| Crystal | Space group | System | Functional | Remark | Surface energy [J/m2] |
|---|---|---|---|---|---|
| ordered InAs0.8Sb0.2 | #160 | (11-20) face, 6.6 Å thick | LDA | doubtful: it includes the strain energy of another functional's geometry | 0.62 |
| NbYO4 | #4 | (100) face, 10.2 Å thick | PBE | doubtful: it includes the strain energy of another functional's geometry | 0.98 |
| FePt2Hg | P4/mmm | (110) surface, 4.1 Å film | PBE | - | 1.34 |
| YSc2InN4 | I4/mmm | (100) surface, 4.6 Å film | PBEsol | - | 0.98 |
| C54-TiSi2 | - | (001) face, 10.6 Å thick | r2SCAN | doubtful: it includes the strain energy of another functional's geometry | 1.99 |
| CaN2 | #139 | (100) face, 10.6 Å thick | PBE+D4 | doubtful: it includes the strain energy of another functional's geometry | 0.75 |
| ordered Mg0.75Zn0.25O | #166 | (11-20) face, 6.0 Å thick | SevenNet-0 (machine-learned potential) | - | 1.92 |
| Cd4SSe3 | Cm | (010) surface, 10.8 Å film | SevenNet-l3i5 (machine-learned potential) | - | 0.25 |
| ZnBaF4 | #36 | (110) face, 4.0 Å thick | RPBE | doubtful: it includes the strain energy of another functional's geometry | 0.38 |
| HfWTe8 | P422 | (100) surface, 13.2 Å film | SevenNet-0 (machine-learned potential) | - | -0.02 |
| AlB2-type CrB2 | - | (11-20) face, 5.9 Å thick | PBEsol | - | 2.76 |
| SnCdAs2 | #166 | (11-20) face, 4.0 Å thick | r2SCAN | - | 0.28 |
| Co2P | Pnma | (001) surface, 6.5 Å film | PET-OMat-S (machine-learned potential) | - | 1.82 |
| monoclinic AlGaO3 | - | (100) face, 11.8 Å thick | PET-OMat-S+D3(BJ) (machine-learned potential) | - | 0.72 |
| Mo3TaTi2 | #65 | (010) face, 4.6 Å thick | PET-OMAD-S (machine-learned potential) | - | 2.34 |
| InGaO3 | R-3 | (0001) surface, 14.1 Å film | PBEsol | - | 1.19 |